- the reaction Co(acac)2(g) + 9/5 SiH4(g) → Co(s) + 9/5 SiH3OC(CH3)(CHC(CH3)(O))(g) + 1/5 CO2(g) + 4/5 CH4(g), acac: acetylacetonate: ωB97M(2) with measured sublimation enthalpies (remark: the same calculation in ωB97M-V missed its lab check) enthalpy change of the reaction at 298 K -1.20 eV
- reaction CoCp2(g) + Si2H6(g) → CoSi2(s) + 5 C2H2(g) + 3 H2(g): ωB97M-V with measured sublimation enthalpies and rev-vdW-DF2's formation energy of the solid (remark: this method missed its lab check) enthalpy change of the reaction at 298 K 6.84 eV
- reaction Rh(CH2CHCHCH2)Cp(g) + 47/6 O3(g) → Rh(s) + 9 CO2(g) + 11/2 H2O(g): ωB97M-V with measured sublimation enthalpies (remark: this method missed its lab check) enthalpy change of the reaction at 298 K -67.20 eV
- reaction 1/2 [Al(N(CH3)2)3]2(g) + NiCp(NO)(g) → NiAl(s) + CpH(g) + 3 CH3NCH2(g) + 1/2 N2(g) + H2O(g): ωB97M-V with measured sublimation enthalpies and rev-vdW-DF2's formation energy of the solid (remark: this method missed its lab check) enthalpy change of the reaction at 298 K 0.01 eV
- reaction Ni(Me-amd)2(g) + 4 AlH3(N(CH3)3)(g) → NiAl3(s) + AlH2(Me-amd)(g) + CH3NC(CH3)NCH2(g) + 4 N(CH3)3(g) + 11/2 H2(g), Me-amd: N,N'-dimethylacetamidinate: CCSD(T) with measured sublimation enthalpies and rev-vdW-DF2's formation energy of the solid enthalpy change of the reaction at 298 K -1.29 eV
- reaction Cu(hfac)(cod)(g) + 11/6 [AlH(CH3)2]3(g) → CuAl2(s) + AlH2(hfac)(g) + 5/2 Al(CH3)3(g) + cod(g) + 7/2 CH4(g), cod: 1,5-cyclooctadiene, hfac: hexafluoroacetylacetonate: ωB97M(2) with measured sublimation enthalpies and rev-vdW-DF2's formation energy of the solid (remark: the same calculation in ωB97M-V missed its lab check) enthalpy change of the reaction at 298 K -0.95 eV
- reaction Ni(iPr-amd)2(g) + 4 SiH3Cl(g) → NiSi2(s) + 2 CH3CH(CH3)NCHCH3(g) + 2 SiCl2(g) + 2 CH3CN(g) + C2H2(g) + 8 H2(g), iPr-amd: N,N'-diisopropylacetamidinate: ωB97M-V with measured sublimation enthalpies and rev-vdW-DF2's formation energy of the solid (remark: this method missed its lab check) enthalpy change of the reaction at 298 K 5.80 eV
- reaction 1/4 [CuCl]4(g) + 1/2 HCOOH(g) → Cu(s) + 1/2 CO2(g) + HCl(g): CCSD(T) with measured sublimation enthalpies enthalpy change of the reaction at 298 K 0.15 eV
- W(CH₃)₆(g) + 12 O₃(g) → W(s) + 6 CO₂(g) + 9 H₂(g) + 12 O₂(g): ωB97M-V with measured sublimation enthalpies (remark: this method missed its lab check) enthalpy change of the reaction at 298 K -49.20 eV
- reaction 2 [AlH(CH3)2]2(g) + 1/4 [CuCl]4(g) → CuAl(s) + 2 Al(CH3)3(g) + Al(CH3)2Cl(g) + 2 H2(g): ωB97M(2) with measured sublimation enthalpies and rev-vdW-DF2's formation energy of the solid (remark: the same calculation in ωB97M-V missed its lab check) enthalpy change of the reaction at 298 K -0.15 eV
- the reaction Ti(N(CH3)2)2Cl2(g) + 4 SiH3N(CH3)2(g) → TiSi2(s) + 6 CH3NCH2(g) + 2 SiH3Cl(g) + 6 H2(g): ωB97M-V with measured sublimation enthalpies and rev-vdW-DF2's formation energy of the solid (remark: this method missed its lab check) enthalpy change of the reaction at 298 K 7.19 eV
- reaction Pt(acac)2(g) + 2 Al(CH3)3(g) → Pt(s) + 2 Al(acac)(CH3)2(g) + 1/2 C2H4(g) + CH4(g), acac: acetylacetonate: ωB97M(2) with measured sublimation enthalpies (remark: the same calculation in ωB97M-V missed its lab check) enthalpy change of the reaction at 298 K -5.90 eV
- overall deposition reaction ScBr₃(g) + 5/2 SiH₂Cl₂(g) → ScSi(s) + 3/2 SiBr₂(g) + 5 HCl(g): CCSD(T) with measured sublimation enthalpies and rev-vdW-DF2's formation energy of the solid enthalpy change of the reaction at 298 K 6.26 eV
- reaction Ru(CH2CHCHCH2)(PhEt)(g) + 4 CH3CH(CH3)OH(g) → Ru(s) + 4 CH3C(CH3)O(g) + 6 C2H4(g), PhEt: ethylbenzene: CCSD(T) with measured sublimation enthalpies enthalpy change of the reaction at 298 K 3.62 eV
- reaction Ir(cod)Cp(g) + 69/4 O2(g) → Ir(s) + 13 CO2(g) + 17/2 H2O(g), cod: 1,5-cyclooctadiene: ωB97M(2) with measured sublimation enthalpies (remark: the same calculation in ωB97M-V missed its lab check) enthalpy change of the reaction at 298 K -74.40 eV
- reaction Mo((CH3)3CN)2(N(CH3)2)2(g) + 2 SiH4(g) → MoSi2(s) + 2 CH3C(CH2)CH3(g) + 2 CH3NCH2(g) + 6 H2(g) + N2(g): ωB97M(2) with measured sublimation enthalpies and rev-vdW-DF2's formation energy of the solid (remark: the same calculation in ωB97M-V missed its lab check) enthalpy change of the reaction at 298 K 0.81 eV
- reaction 5 TiF₄(g) + 16 Si₂Cl₆(g) -> Ti₅Si₃(s) + 19 SiCl₄(g) + 10 SiCl₂F₂(g), per formula unit of Ti₅Si₃: ωB97M(2) with measured sublimation enthalpies and rev-vdW-DF2's formation energy of the solid (remark: the same calculation in ωB97M-V missed its lab check) enthalpy change of the reaction at 298 K -9.82 eV
- reaction Ni(CH2CHCH2)2(g) + SiH2I2(g) → NiSi(s) + 3 C2H2(g) + 3 H2(g) + I2(g): ωB97M-V with measured sublimation enthalpies and rev-vdW-DF2's formation energy of the solid (remark: this method missed its lab check) enthalpy change of the reaction at 298 K 5.06 eV
- reaction 8 AlH3(N(CH3)3)(g) + 1/2 [RuCl4]2(g) → RuAl6(s) + 2 AlHCl2(g) + 8 N(CH3)3(g) + 11 H2(g): ωB97M-V with measured sublimation enthalpies and rev-vdW-DF2's formation energy of the solid (remark: this method missed its lab check) enthalpy change of the reaction at 298 K -6.97 eV
- reaction 3 MoO2Br2(g) + 4 SiH4(g) → Mo(s) + 2 MoOBr3(g) + 4 SiO(g) + 8 H2(g): ωB97M-V with measured sublimation enthalpies (remark: this method missed its lab check) enthalpy change of the reaction at 298 K 3.16 eV
- reaction 5 Mo(N(CH3)2)4(g) + 3/2 Si2H6(g) → Mo5Si3(s) + 29/2 HN(CH3)2(g) + 11/2 CH3NCH2(g): ωB97M(2) with measured sublimation enthalpies and rev-vdW-DF2's formation energy of the solid (remark: the same calculation in ωB97M-V missed its lab check) enthalpy change of the reaction at 298 K -7.88 eV
- the reaction NiCp(NO)(g) + 5 HCOOH(g) → Ni(s) + 10 CO(g) + 15/2 H2(g) + NO(g): ωB97M(2) with measured sublimation enthalpies (remark: the same calculation in ωB97M-V missed its lab check) enthalpy change of the reaction at 298 K 8.16 eV
- the reaction 2 RuCl4(g) + 11 AlH(CH3)2(g) → Ru2Al3(s) + 8 AlH(CH3)Cl(g) + 3/2 H2(g) + 14 CH3(g): ωB97M(2) with measured sublimation enthalpies and rev-vdW-DF2's formation energy of the solid (remark: the same calculation in ωB97M-V missed its lab check) enthalpy change of the reaction at 298 K 5.45 eV
- reaction Ti(C6H6)2(g) + 3/2 SiH3Cl(g) → TiSi(s) + 2 C6H6(g) + 1/2 SiHCl3(g) + 2 H2(g): ωB97M(2) with measured sublimation enthalpies and rev-vdW-DF2's formation energy of the solid (remark: the same calculation in ωB97M-V missed its lab check) enthalpy change of the reaction at 298 K -1.84 eV